{"formula": "tetragonal ordered MgIn4.5Ga0.5", "sg": "P4/mmm, #123", "case": "Sn incorporated on the Mg sublattice (Sn_Mg), 1 in every 4 substituted", "xc": "DFT-PBEsol", "density of states within about 0.4 eV of the Fermi level [states/eV per atom]": 0.425}
{"formula": "cubic MgIr2In intermetallic", "sg": "Fm-3m, #225", "xc": "DFT-PBEsol", "density of states within about 0.2 eV of the Fermi level [states/eV per atom]": 0.300, "mean Fermi velocity [10⁵ m/s]": 8.668}
{"formula": "GaAl3PSb3", "sg": "R3m", "case": "neutral Ga vacancy, 32-atom cell", "xc": "DFT-HSE06", "density of states within about 0.4 eV of the Fermi level [states/eV per atom]": 0.237}
{"formula": "tetragonal MgNbCo2 intermetallic", "sg": "P4/mmm, #123", "case": "(110) surface, 8.6 Å thick film", "xc": "DFT-HSE06", "magnetic moment [μB per atom]": 0.5}
{"formula": "rhombohedral MnPt3O8 (manganese platinum oxide)", "sg": "R-3m, #166", "xc": "DFT-r2SCAN", "remark": "not the ground state", "magnetic moment [μB per atom]": 0.2}
{"formula": "cubic Rb2MnI6 (rubidium manganese iodide)", "sg": "Fm-3m, #225", "case": "(111) surface, 12.8 Å thick film", "xc": "DFT-PBEsol", "magnetic moment [μB per atom]": 0.3}
{"formula": "orthorhombic In6Ga6As11P", "sg": "Amm2, #38", "xc": "r2SCANh", "volume [Å³ per atom]": 26}
{"formula": "rhombohedral Be3Nb intermetallic", "sg": "R-3m, #166", "case": "W incorporated on the Nb sublattice (W_Nb) (16-fold site), 1 in every 12 substituted", "xc": "DFT-PBEsol", "substitution energy [eV]": -0.2}
{"formula": "monoclinic Zr6MoAg intermetallic", "sg": "C2/m, #12", "case": "(100) surface, 11.6 Å thick film", "xc": "BEEF-vdW", "work function [eV]": 4.0}
{"formula": "ScNi2In", "sg": "Fm-3m", "case": "Ta substituting for Sc, 1 in 8", "xc": "HISS", "density of states within about 0.4 eV of the Fermi level [states/eV per atom]": 0.427}
{"formula": "triclinic Cu3AgSi2S2Se4", "sg": "P1, #1", "xc": "DFT-PBEsol", "calculated band gap [eV]": 0.6}
{"formula": "AuSb", "sg": "R-3m", "xc": "vdW-DF", "density of states within about 0.4 eV of the Fermi level [states/eV per atom]": 0.457}
{"formula": "orthorhombic VGa2O4 (vanadium gallium oxide)", "sg": "Imma, #74", "case": "neutral missing Ga atom (Va_Ga) (4-fold site), periodic cell with 28 atoms", "xc": "DFT-PBEsol", "net spin moment of the cell [μB]": 0.001}
{"formula": "orthorhombic Mg3PdCu intermetallic", "sg": "Cmcm, #63", "case": "(100) surface, 6.7 Å thick film", "xc": "DFT-HSE06", "work function [eV]": 3.9}
{"formula": "MnRuCoSn", "sg": "F-43m", "case": "(110) surface, 4.3 Å film", "xc": "MACE-MPA-0 (machine-learned potential)", "surface energy [J/m²]": 1.4}
{"formula": "cubic ZrIr2Zn intermetallic", "sg": "Fm-3m, #225", "case": "Au incorporated on the Ir sublattice (Au_Ir), 1 in every 16 substituted", "xc": "DFT-r2SCAN", "substitution energy [eV]": 1.3}